Computed values

RbMn2CuSb2 (I4/mmm)
functional: r²SCAN+rVV10
net moment: 0.00 μB/atom

AlOs2Mn2 (I4/mmm, #139)
functional: r2SCAN
net moment: 0.00 μB/atom

lead(II) oxide (PbO) (Aem2, #39)
functional: optB86b-vdW
net moment: 0.00 μB/atom

SrEu(CO3)2 (R3m)
functional: r2SCAN
remark: the magnetic order is undecided
net moment: 0.70 μB/atom

NbSn2ScO6 (R3, #146)
functional: r²SCAN+rVV10
net moment: 0.00 μB/atom

SnAlTa6 (Pm-3, #200)
functional: PBE
net moment: 0.00 μB/atom

SbAsO4 (P21/c, #14)
functional: r2SCAN
net moment: 0.00 μB/atom

CuNa5O2S (P4/mmm, #123)
functional: PBE
net moment: 0.00 μB/atom

La2Fe5Ni12 (P63/mmc)
functional: r2SCAN
net moment: 1.05 μB/atom

Cs2OsO4 (P63/mcm)
functional: r2SCAN
net moment: 0.00 μB/atom

UAsN (P4/nmm, #129)
functional: r²SCAN+rVV10
net moment: 0.61 μB/atom

NbTaBaO6 (P-6c2, #188)
functional: r2SCAN
net moment: 0.00 μB/atom

Pb2Mg2Ba (P4/nmm, #129)
functional: PBE
net moment: 0.00 μB/atom

AuLa4SbO4 (Cmmm, #65)
functional: PBE
net moment: 0.00 μB/atom

PtLaP (I41md, #109)
functional: PBE
net moment: 0.00 μB/atom

BeZr4C4 (P3m1, #156)
functional: r2SCAN
net moment: 0.00 μB/atom

RbTlTe2 (I4/mcm)
functional: r²SCAN+rVV10
net moment: 0.00 μB/atom

tetragonal diiron boride
functional: r2SCAN
net moment: 1.55 μB/atom
lab value: saturation moment per atom 1.28 μB (Al2Cu type, bulk magnetic measurements)

PdNa2Br5 (P1, #1)
functional: r²SCAN+rVV10
net moment: 0.00 μB/atom

TaTlK2S4 (I-42m, #121)
functional: r2SCAN
net moment: 0.00 μB/atom

AuPd2BiO6 (Cmmm, #65)
functional: r²SCAN+rVV10
net moment: 0.00 μB/atom

MnNa3O4 (Pmn21, #31)
functional: r2SCAN
remark: the magnetic order is undecided
net moment: 0.25 μB/atom

LiBeN (Pnma)
functional: r²SCAN+rVV10
net moment: 0.00 μB/atom

La2CuTiO6 (P21/m)
functional: r2SCAN
net moment: 0.00 μB/atom